Sc$_2$VZn (space group P4/mmm), in the Sc$_2$NbZn lattice by HSE (remark: doubtful) -> Fermi-surface average of v$_F$ 3.579 10⁵ m/s
PtTe$_5$ (space group P2/m) by r²SCAN -> lattice parameter a 5.212 angstrom, b-axis length 4.129 angstrom, unit cell dimension c 8.398 angstrom, volumetric mass density 7.656 g/cm³, mean nearest-neighbor separation 2.776 angstrom, β (conventional cell) 90.71 degrees
Ti$_6$AgSn (space group P-6m2) by GGA-PBEsol -> average volume per atom 17 Å3/atom
MgHfIrIn (space group F-43m) by HSE -> highest Gamma-point phonon wavenumber of the calculated cell 307.0 cm-1
Mg$_2$AsSbO$_6$ (space group R-3) by HSE -> theoretical band gap 3.0 eV
PtSi2 (space group Fm-3m) by LDA -> average volume per atom 16 Å3/atom
LaZnAl (space group Imm2), +2% biaxial strain in the (001) plane, other dimensions held by SevenNet-0 (machine-learned potential) (remark: without LO-TO splitting) -> ω$_{max}$(Γ) 207 cm-1
Co4N (space group Pm-3m), +3% biaxial strain in the (111) plane by GGA-PBEsol -> lowest Γ-point phonon frequency excluding acoustic modes (imaginary reported as negative) 79.58 cm-1
CdSiBr6 (space group R-3) by GGA-PBEsol -> K$_0$ 27 GPa
MgCd$_2$S$_2$Se (space group Imm2) by MN12-SX -> theoretical direct band gap 2.318 eV
TeAsCl (space group P6$_3$mc), +2.4% [1-100] uniaxial strain by rVV10 (remark: without LO-TO splitting) -> ω$_{max}$(Γ) 240 cm-1
HfTi$_3$Ga$_4$Sb$_4$ (space group I4mm) by GGA-PBEsol -> DOS within ~0.4 eV of E$_F$ 0.772 states/eV per atom